isolated system of one neutral silicon atom and one neutral sulfur atom, lowest electronic state found, head-on collision, vs. center-of-mass energy | scalar-relativistic PBE0 (remark: not checked against measurements) | closest-approach distance at 1000 eV: 0.4156 angstrom | closest-approach distance at 3000 eV: 0.2505 angstrom
amorphous HfO₂ with 6.7 OH/nm², reaction O-H* + Ru(EtCp)2 → O-Ru(EtCp)* + EtCpH (Ru(EtCp)2 = bis(ethylcyclopentadienyl)ruthenium) at a full inhibitor layer of acetic acid (bound by AcOH + OH* → C2H3O2* + H2O; 6.7 per nm²), less one molecule per cell,, surface cell area 1.19 nm², p = 10 Pa | transition-state theory on HSE06-D3(BJ)//r²SCAN+rVV10 (remark: not checked against measurements; a surface atom is drawn up, over an unknown barrier; an unconfirmed saddle; one patch of a glass that a learned potential made; other bonds change too; with estimated vibrations) | lg(r_net / s⁻¹) per site, competing pathways excluded, T = 150 °C: -28.6 | lg(r_net / s⁻¹) per site, competing pathways excluded, T = 250 °C: -23.4 | lg(r_net / s⁻¹) per site, competing pathways excluded, T = 350 °C: -20.0